Simulation summary

SevenNet-0 (machine-learned potential) predicts that Sr4ZnIn in P4/mmm (uniaxial [001] strain of +2.4%, laterally clamped) has a strain-induced change in total energy of 1.628 meV/atom and a tension-positive uniaxial stress of 0.605 GPa. HSE06 predicts that ordered In0.8Ga0.2As0.8Sb0.2 in I-4m2 (ε_biax = +1.5% in the (001) plane, all other strains zero) has a strain-induced change in total energy of 4.882 meV/atom and a mean in-plane normal stress in the tension-positive convention of 1.770 GPa.